{"compound": "monoclinic HfO2", "space_group": "P21/c", "system": "Co on Hf's site, charge +1, spin 1, about C1 symmetry, nucleus: O with 1 Co at 1.97 Å and 2 Hf at 2.36 to 2.37 Å, 1.97 Å from the atom with the most spin", "method": "HSE06", "remark": "a lower, rearranged state exists; the ground state is unsure", "oxygen-17 hyperfine interaction tensor eigenvalue closest to zero [MHz]": 36.1, "¹⁷O principal hyperfine coupling constant (middle by magnitude) [MHz]": 37.3, "largest-magnitude principal value of the ¹⁷O hyperfine tensor [MHz]": -160, "core correction A1c to the ¹⁷O Fermi-contact hyperfine coupling [MHz]": 55.7}
{"compound": "cubic CoSi₂", "space_group": "Fm3̄m, #225", "system": "suspended (111)-oriented film, 0.61 nm in thickness,, 6-atomic-layer slab, Si-terminated on both sides, unrelaxed spacing of 0.77 Å to the subsurface Co layer, ordered H adlayer of 8.2 atoms/nm² on the top surface", "method": "r²SCAN", "relaxed interlayer distance between layers 1 and 2 from the top [Å]": 0.448, "relaxed interlayer distance between layers 2 and 3 from the top [Å]": 0.908, "relaxed interlayer distance between layers 3 and 4 from the top [Å]": 1.514}
{"compound": "wurtzite GaN", "system": "V(Ga)-V(N) associate, charge +3, spin 3/2, about Cs symmetry, nucleus: Ga with 4 N at 1.93 to 1.94 Å, 1.94 Å from the atom with the most spin, mean of 2 alike, the lower in isotropic coupling's size of 2 such", "method": "PBEsol on HSE06 geometries", "remark": "a state with opposed spins is lower; the ground state is unsure; the isotropic part lacks core polarization", "⁶⁹Ga isotropic hyperfine coupling [MHz]": -28.8, "⁶⁹Ga anisotropic hyperfine parameter b (A∥ = a + 2b) [MHz]": 1.19}
{"compound": "ZrNiAl-type LaPtSn", "system": "at the r2SCAN equilibrium geometry", "method": "LAK + Boltzmann transport with a constant mean free path", "remark": "the same calculation in r2SCAN missed its lab check; the mean Hall coefficient's sign depends on the scattering that is assumed; so anisotropic that a polycrystal's value can lie far from the mean", "ordinary Hall coefficient R0 at 295 K in a weak field parallel to a (negative for electron-like carriers) [×10⁻¹⁰ m³/C]": -1.92, "ordinary part of the weak-field Hall coefficient at 295 K for H//c (RH < 0 if electron-like) [×10⁻¹⁰ m³/C]": -24.3, "295 K ordinary Hall coeff. (low field, avg. over directions, − for electrons, + for holes) [×10⁻¹⁰ m³/C]": -9.39}
{"compound": "reaction SiH4* → SiH3* + H* on Ni-terminated δ-Ni2Si(100) (axes b < a < c) precovered with 1.9 (EtCp) per nm²", "system": "slab area 1.57 × 10⁻¹⁴ cm² per cell", "method": "harmonic transition-state theory on optB88-vdW//rev-vdW-DF2", "remark": "the same calculation in rev-vdW-DF2 missed its lab check on clean surfaces' barriers", "log10 of the reverse rate coefficient in s⁻¹ per surface site at 300 °C, for unit coverages of the reacting species": 13.1, "log10 of the reactive sticking coefficient at 300 °C, neglecting site blocking by the layer": 0.0}
{"compound": "I atom loss from gaseous WI₃ to form WI₂", "method": "ωB97M-V//ωB97X-D3(BJ)", "remark": "not checked against measurements", "ΔE_diss(0 K) [eV]": 2.94}
{"compound": "(213̄3) TB in WC (WC type)", "method": "RPBE", "remark": "not checked against measurements", "grain boundary formation energy [J m⁻²]": 3.561}
{"compound": "SiIN(C(CH₃)(NCH(CH₃)₂))(CH(CH₃)₂) on the silicon-terminated face of (111)-oriented NiSi₂", "method": "optB88-vdW//rev-vdW-DF2", "remark": "the same calculation in rev-vdW-DF2 missed its lab check", "E_form relative to CH₄, NH₃, SiH₄, HI and H₂ gases [eV]": 4.17}
{"compound": "the product complex of the gas-phase ligand exchange RhCl3 + AlI3 → RhCl2I + AlClI2", "system": "singlet", "method": "r2SCAN-D4//ωB97X-D3(BJ)", "remark": "not checked against measurements; a ground state's spin is unsure", "ΔH_298 with respect to the isolated reactants [kJ/mol]": -262.0}
{"compound": "isolated Mg⁰–K⁰ atom pair", "system": "ΔE = E_pair − ΣE_atom, lowest electronic state identified", "method": "scalar-relativistic CCSD(T)", "remark": "not checked against measurements", "pair interaction energy at an interatomic distance of 0.9 Å [eV]": 101.7, "pair interaction energy at an interatomic distance of 1 Å [eV]": 73.10, "pair interaction energy at an interatomic distance of 1.1 Å [eV]": 51.81, "pair interaction energy at an interatomic distance of 1.2 Å [eV]": 36.35, "pair interaction energy at an interatomic distance of 1.3 Å [eV]": 25.58, "pair interaction energy at an interatomic distance of 1.4 Å [eV]": 18.25}
{"compound": "gas-phase DEA reaction RuHCl₃ + e⁻ → RuCl₃ + H⁻", "method": "r2SCAN-D4//ωB97X-D3(BJ)", "remark": "not checked against measurements; a ground state's spin is unsure", "0 K thermochemical limit for the reaction [eV]": 1.63}
{"compound": "a-SiO₂ on a-InGaZnO₄ (model 2)", "system": "O atom (bonded to 2 Ga at 1.92 to 2.06 Å, 1 Zn at 1.98 Å and 1 In at 2.22 Å; 5.9 Å into the amorphous InGaZnO4 from the interface) in a stack", "method": "HSE06 ΔSCF", "remark": "atoms' shifts narrowly missed their lab check; one small model of the interface", "O 1s chemical shift from the average binding energy in the bulk-like region of the amorphous InGaZnO₄ [eV]": 0.33}
{"compound": "amorphous In-Ga-Zn oxide (In:Ga:Zn = 1:3:2)", "system": "O atom (bonded to 2 Ga and 1 Zn at 1.84 to 1.92 Å) (the lower in coupling of 2 such), defect-free, quenched sample 5", "method": "LAK on r2SCAN geometries", "remark": "such values missed their lab check; a learned potential made the glass", "NQCC C_Q for ¹⁷O [MHz]": 4.34}
{"compound": "glassy HfOF₂", "system": "reaction Hf* + 4 F* + 4 HCl(g) → Hf vacancy + HfCl4(g) + 4 HF(g) at a top Hf atom (originally bonded to 6 F), periodic surface cell, 1.39 nm² in area", "method": "RPBE//r2SCAN+rVV10", "remark": "r2SCAN+rVV10 missed its lab check on which materials etch; one site of one small amorphous model", "ΔE_overall per atom removed [eV]": 1.66}
{"compound": "ZrSiO4", "space_group": "I41/amd", "system": "vacancy of Si, charge -1, spin 1/2, about C1 symmetry, nucleus: Si with 4 O at 1.62 to 1.63 Å, 2.94 Å from the atom with the most spin", "method": "DD-PBE0 on HSE06 geometries", "remark": "the state is in doubt", "Voronoi atomic spin population ρ [electrons]": 0.000}
{"compound": "1L WSSe (S-W-Se, S side down) on 1L MoSe₂ in the AbA CbC configuration", "system": "stacking written from the bottom layer up, anion sites capitalized, lattice mismatch fully accommodated by strain", "method": "LDA", "remark": "not checked against measurements", "Ev vs. top-surface vacuum level [eV]": -4.770, "energy of the conduction band bottom with the top-side vacuum level set to zero [eV]": -3.625}